Simulation summary

compound  symmetry  functional  remark  top zone-centre optical mode [cm⁻¹]
Ni2CuAl  P4/mmm  EAM (force field)  doubtful: it relaxed to a cell whose proportions differ from the given one's by over 8%; without LO-TO splitting  319
Nb-Pd compound Nb₅Pd₂  I4/mmm  MACE-MPA-0 (machine-learned potential)  without LO-TO splitting  208
wurtzite magnesium telluride  -  MACE-MPA-0 (machine-learned potential)  without LO-TO splitting  241
Co-Pd-Ni compound Co₅PdNi₂  R3m  EAM (force field)  without LO-TO splitting  310